Calculated properties

(101)-oriented alpha-cristobalite SiO$_2$ with 4.9 Q3 Si-OH surface sites per nm², band of the umbrella of CH3 bonded to Si (3 modes per cell) at the reacting site before the step O-SiMe3* + SiH(NMe2)3 → O-SiH(NMe2)2* + SiMe3(NMe2) (earlier: SiMe3(NMe2) binds at O-H and loses NMe2 as HNMe2), 1.6 nm² cell by r2SCAN+rVV10 (remark: such values missed their lab check in r2SCAN+rVV10) => harmonic wavenumber of the band's lowest mode 1268 cm-1, harmonic wavenumber of the band's highest mode 1279 cm-1